Simulation summary

compound & space group & system & theory & result \\
\hline
Hf$_{7}$Ca$_{2}$O$_{16}$ & #148 & - & HSE06 & calculated bandgap 5.99 eV \\
GaN & - & Rh$_{Ga}$ defect & r²SCAN, against HSE06's band edges & donor level below the CBM 1.55 eV; acceptor level position above E$_{v}$ 2.23 eV; deepest defect level measured from the nearest band edge 1.55 eV \\
SnAlPd$_{4}$Mn$_{2}$ & #166 & - & r2SCAN & formation energy -0.62 eV/atom \\
CoGa3(NO2)4(NO3)16 & C2 & (010) surface, no spin & r²SCAN+rVV10 & surface energy σ 0.23 J/m^2 \\
GaSc$_{3}$C$_{3}$ & #51 & - & r²SCAN+rVV10 & calculated bandgap 0.00 eV \\
Ba2YInSe5 & Cmc21 & - & r²SCAN+rVV10 & formation energy -1.94 eV/atom \\
ZnAgZr & #129 & - & r2SCAN & elastic shear modulus 21 GPa; Young's modulus E 58 GPa \\
GaSr$_{2}$Si(001) & #38 & - & the study of adsorption in BEEF-vdW (on RPBE's structures) & σ(E$_{ads}$) of CO from the BEEF-vdW ensemble 0.22 eV \\
NH$_{4}$PbCl$_{3}$ & #62 & - & HSE06 & calculated bandgap 4.02 eV \\
AgIn7Si4F24 & P-43m & - & PBE0 & net magnetization 0.00 μB/atom \\
Ti3Fe5P4 & Pm & - & r2SCAN & formation energy -0.81 eV/atom \\
Ta$_{10}$K$_{9}$O$_{30}$ & #2 & - & r2SCAN & maximum on-site magnetic moment 0.03 Bohr magnetons; J$_{s}$ 0.02 T; absolute DOS spin polarization at E$_{F}$ 43 % \\